{"formula": "CoCp2 adsorbed on fluorinated bixbyite Y2O3(111), with 3.1 bridging F per nm²", "case": "coverage 0.52 per nm², intact", "xc": "r2SCAN+rVV10", "minimum C-Y distance between adsorbate C and surface Y [Å]": 2.96, "largest Δd(Co-C) on adsorption [Å]": -0.069, "maximum change in C–C bond length upon adsorption [Å]": -0.035}